Computed values

Formula, Case, Functional, Remark, Bond length Cl-W [Å], Height above the adsorbate-free surface's top heavy atom [Å]
bare NiAl(110), "Cl atom (bonded to W) of intact adsorbed WOCl4, coverage 1.08 per nm²", r²SCAN+rVV10, "partly dissociated, with a bond stretched by over 18%", 2.32, 4.6
uncovered (111) face of rhodium, "Cl atom (bonded to W) of intact adsorbed WOCl4, coverage = 1.01/nm2", r²SCAN+rVV10, "partly dissociated, with a bond stretched by over 18%; at best metastable, as a reacted form is lower", 2.32, 4.4